Computed values

GW (G0W0 from LDA) run on CaMg₂Bi₂ [P3̄m1] finished: computed band gap = 1.05 eV